Computed values

When the aqueous cleavage of the Si-O bond of SiF3-OSiH3 (a cluster model of SiO2) by F⁻ (3 further explicit waters, etchant at 1 mol/L, associative path) is calculated with ωB97M-V/SMD//B3LYP-D4 (remark: this method missed its lab check; no saddle was found, so a constrained structure stands in for it), the electronic energy of TS1 (Si–F bond formation) relative to the isolated reactants is -31.6 kJ/mol.
When the aqueous cleavage of the Si-O bond of SiF3-OB(OH)2 (a cluster model of borosilicate glass) by acid hydrolysis with H3O⁺ (3 further explicit waters, etchant at 1 mol/L, associative path) is calculated with ωB97M-V/SMD//B3LYP-D4 (remark: this method missed its lab check; no saddle was found, so a constrained structure stands in for it; probably too high, as the hydronium must stay beside the bond), the electronic energy of TS1 (Si–O bond formation) relative to the isolated reactants is -18.6 kJ/mol.
When the wet-etch step in which aqueous NH2O⁻ breaks the Ge-Si bond of the SiGe cluster model GeH2(SiH3)-SiH3 (extra explicit H2O: 3, etchant: 1 mol/L, pathway: direct, no adduct) is calculated with ωB97M-V/SMD//B3LYP-D4 (remark: this method missed its lab check; no saddle was found, so a constrained structure stands in for it), the electronic energy of the first transition state relative to the separated reactants (Ge-O forms and Ge-Si breaks) is 57.5 kJ/mol.
When the aqueous cleavage of the Si-F bond of Si(SiH3)3-F (a cluster model of silicon after a halogen's etch) by OH⁻ (no further explicit waters, etchant at 1 mol/L, associative path) is calculated with ωB97M-V/SMD//B3LYP-D4 (remark: this method missed its lab check; no saddle was found, so a constrained structure stands in for it; with so few waters the separated reactants lie too high, so the etchant seems too reactive), the electronic energy of TS1 (Si–O bond formation) relative to the isolated reactants is -10.9 kJ/mol.
We ran ωB97M-V/SMD//B3LYP-D4 on Zr–O bond cleavage in Zr(OH)2F-OZr(OH)3 (a cluster model of ZrO2) by H2O2 in aqueous solution with the reagent's O–O bond left intact (3 additional explicit water molecules, 1 M etchant, pathway in which the metal first binds the incoming group) (remark: this method missed its lab check; no saddle was found, so a constrained structure stands in for it; includes the metal's uptake of water; the metal may hold too few waters; forms with a further bridge, which can be much lower, were left out) and found that its electronic energy of TS1 (Zr–O bond formation) relative to the isolated reactants is -97.6 kJ/mol.
We ran ωB97M-V/SMD//B3LYP-D4 on the oxidation of the Si–Sn bond in the SiGeSn cluster model Si(OH)3-SnH3 by H2O2 in aqueous solution (stepwise oxidative pathway, 1 M etchant, 3 added explicit waters) (remark: this method missed its lab check; the vibrations don't confirm a saddle) and found that its electronic energy of TS1 (Si–O bond formation) relative to the isolated reactants is -8.3 kJ/mol.
When the reaction of H3PO4 with SiF3–OSi(OH)F2 (model compound for SiO2) that cleaves the Si–O linkage in aqueous solution (extra explicit waters: 3, etchant: 1 M, mechanism: associative) is calculated with ωB97M-V/SMD//B3LYP-D4 (remark: this method missed its lab check; the vibrations don't confirm a saddle), the electronic energy ΔE of transition state 1 (hydrogen transfer and Si–O bond formation) referenced to the free reactants is -44.5 kJ/mol.
We ran ωB97M-V/SMD//B3LYP-D4 on OH⁻-induced rupture of the Ge–Ge bond in the model germanium cluster GeH2(GeH3)-GeH3 in water with N(CH3)4⁺ present (direct mechanism with no adduct intermediate, 3 additional explicit waters, preformed etchant complex at 1 mol/L) (remark: this method missed its lab check; no saddle was found, so a constrained structure stands in for it) and found that its electronic energy of the first transition state relative to the separated reactants (Ge-O forms, Ge-Ge breaks and H transfer) is 27.7 kJ/mol.
When aqueous germanium–germanium bond oxidation in the GeHF2–GeH3 cluster model of Ge with HO2⁻ as the oxidant (stepwise oxidative pathway, 1 M etchant, 3 added explicit waters) is calculated with ωB97M-V/SMD//B3LYP-D4 (remark: this method missed its lab check; no saddle was found, so a constrained structure stands in for it), the electronic energy of TS1 (Ge–O bond formation) relative to the isolated reactants is -27.1 kJ/mol.
When the Si–Si oxidation reaction between the HO2⁻ anion and the SiHF2–SiH3 molecular cluster model of silicon in water (stepwise oxidative pathway, 1 M etchant, 3 added explicit waters) is calculated with ωB97M-V/SMD//B3LYP-D4 (remark: this method missed its lab check; no saddle was found, so a constrained structure stands in for it), the electronic energy of TS1 (Si–O bond formation) relative to the isolated reactants is -31.3 kJ/mol.
We ran ωB97M-V/SMD//B3LYP-D4 on the oxidation of the Ge–S bond in the GeS2 cluster model GeH2(OH)-SGeH3 by H2O2 in aqueous solution (stepwise oxidative pathway, 1 M etchant, 3 added explicit waters) (remark: this method missed its lab check; probably too high, as this functional overestimates saddles with a long O-O bond) and found that its electronic energy of the first transition state relative to the separated reactants (S-O forms, O-O breaks and 2 H transfers) is 112.5 kJ/mol.
We ran ωB97M-V/SMD//B3LYP-D4 on the wet-etch step in which aqueous HF2⁻ breaks the Ge-Si bond of the SiGe cluster model GeH(GeH3)2-SiH3 (extra explicit H2O: 3, etchant: 1 mol/L, pathway: direct, no adduct) (remark: this method missed its lab check; no saddle was found, so a constrained structure stands in for it) and found that its electronic energy of the first transition state relative to the separated reactants (Ge-F forms and Ge-Si breaks) is 127.9 kJ/mol.